DFT results

magnesium germanium nitride (MgGeN₂) (I4̄2d, #122); PBEsol; elastic stiffness coefficient c13: 135.6 GPa; elastic stiffness coefficient c33: 175.9 GPa; elastic stiffness coefficient c44: 134.5 GPa; Poisson's ratio (Hill): 0.284; aggregate compressional wave velocity VP: 7.687 km/s; aggregate shear-wave velocity VS: 4.225 km/s
Cu3Ir (I4/mmm); HSE06; elastic stiffness coefficient c13: 166.6 GPa; elastic stiffness coefficient c33: 219.2 GPa; elastic stiffness coefficient c44: 93.97 GPa; Poisson's ratio (Hill): 0.362; aggregate compressional wave velocity VP: 4.516 km/s; aggregate shear-wave velocity VS: 2.098 km/s